DFT results

rhombohedral Mo₄SbTa₃ (space group R3, rhombohedral) | DFT (r2SCAN) | net magnetic moment μ 0.00 μB/atom
rhombohedral AlB₄N₂Sc₃ (space group R-3m, rhombohedral), spin-orbit: if heavy | DFT (r2SCAN) | electrical resistivity due to phonon scattering at 300 K in the direction of highest conductivity (r²SCAN plus any spin-orbit coupling correction) 19.99 μΩ cm | ρ_max/ρ_min over directions (r2SCAN, SOC-corrected where applicable) 2.47 | r2SCAN Ziman electron-phonon resistivity at 77 K, SOC-corrected where applicable 0.86 μΩ cm | phonon-limited TCR at 300 K 0.521 % per K | electron Drude lifetime τ_D at T = 300 K from r2SCAN, with spin–orbit correction if any 16.6 fs | ħω_p (r2SCAN, incl. any SOC correction) 3.44 eV